Computed values

DFT-r2SCAN gives the XPS N 1s signal of La3N11Si6 (No. 100) (reference: TiN, in space group 225) a BE relative to the VBM of 395.52 eV, a core-level binding energy shift of -1.65 eV, a core-level shift in the initial-state approximation of -2.93 eV and a relaxation contribution to the binding energy shift of 1.28 eV. DFT-r2SCAN gives SrPdAs (strontium palladium arsenide) (No. 194) an E_form of -1.08 eV per atom.